Q: What does r²SCAN give for Cs2LiTaS4 [C2]?
A: The density is 3.69 g/cm^3 and the atomisation energy per atom is 4.35 eV/atom.

Q: What does the study of a defect (r2SCAN, against HSE06's band edges) give for an interstitial argon atom (Ar_i) in BaSi6ON8 [Imm2]?
A: The defect formation energy at mid-gap under the most favorable growth conditions is 4.38 eV and the interstitial formation energy at mid-gap (elemental reference) is 4.38 eV.

Task: estimate the r²SCAN result for LiTiTa3N5 [Pmm2].
Answer: density 11.09 g/cm^3, formation energy ΔEcp relative to the most competing phases 57 meV per atom, atomisation energy per atom 6.86 eV/atom and density of states at the Fermi level 0.24 per eV per atom

Task: estimate the r2SCAN+rVV10 result for CoPS [P213].
Answer: bulk modulus K 164 GPa

Q: What does r²SCAN give for Ti2O [Fd-3m]?
A: The E_f is -1.8 eV/atom.

Task: estimate the r²SCAN result for Ir19Al17Si25 [Cm].
Answer: mean atomic volume 15 Å3/atom

Task: estimate the r2SCAN+rVV10 result for the (010) surface of Cd5(SH)S4Cl [Pmn21] (remark: about 1.0 eV more on a face of like energy).
Answer: semi-local DFT ionization potential (IP) 6.21 eV and depth of the conduction band minimum below the vacuum level in semilocal DFT 4.36 eV

Q: What does HSE06 give for NaPd2GaSe4 [Pmmn]?
A: The total magnetic moment per atom is 0.0 Bohr magnetons per atom.

Task: estimate the r2SCAN+U result for a neutral oxygen vacancy (V_O) in Sr9Fe5WO21 [Cm] (O-rich conditions).
Answer: E_f 0.8 eV

Q: What does r²SCAN give for HfNi2Zn3 [P6/mmm]?
A: The mean atomic volume is 14 Å3/atom.

Task: estimate the r²SCAN result for InAl3Sb4 [Pmn21].
Answer: high-frequency dielectric constant ε∞ (r2SCAN) 10.73

Task: estimate the r²SCAN result for Mg2AlO2N [I4/mmm].
Answer: shear modulus μ 163 GPa and elastic modulus 383 GPa

Q: What does r2SCAN+rVV10 give for GaCrS3 [P31c]?
A: The E_f is -0.9 eV/atom.

Task: estimate the the study of a defect (r2SCAN, against HSE06's band edges) result for interstitial H in β-MgMoO4 [C2/m].
Answer: defect formation energy at mid-gap under the most favorable growth conditions 0.43 eV

Q: What does r²SCAN give for interstitial H in Y3In2Al3O12 [Ia-3d] (remark: may include the filling of a band)?
A: The Eb of one added H atom is -2.80 eV.

Q: What does r²SCAN give for Cd3Al7B12 [P3m1]?
A: The total magnetic moment per atom is 0.0 Bohr magnetons per atom.

Q: What does r²SCAN give for a neutral oxygen vacancy (V_O) in Sr2HoOsO6 [I4/m] (remark: 4f moments left out)?
A: The net magnetic moment of the vacancy supercell relative to the pristine supercell is 0.00 Bohr magnetons.

Task: estimate the DD-r2SCANH with spin-orbit coupling result for Ti3Te2O12 [P312].
Answer: calculated band gap Eg 4.3 eV

Q: What does r²SCAN give for Ni9Be3Si4 [Pm-3m]?
A: The density of states at the Fermi level is 0.472 per eV per atom.

Q: What does r²SCAN give for Ta4Mo3PtC6 [P-6m2]?
A: The mean atomic volume is 12 Å3/atom.

Q: What does r²SCAN give for MgB2C2 [R-3c]?
A: The total magnetic moment per atom is 0.0 Bohr magnetons per atom.

Q: What does r2SCAN+U+rVV10 give for MgV2F12 [P21]?
A: The bulk modulus K is 21 GPa.

Task: estimate the r2SCAN+U result for Mn2ScTaO6 [R3].
Answer: largest atomic magnetic moment 4.22 Bohr magnetons, μ_0M_s 0.00 T and energetic preference for ferromagnetism over the lowest-lying alternative ordering -16 meV per magnetic atom

Task: estimate the r2SCAN+rVV10 result for scheelite-type CaMoO4 [I41/a].
Answer: hole self-trapping energy 0.40 eV and self-trapped hole (STH) level above Ev 1.42 eV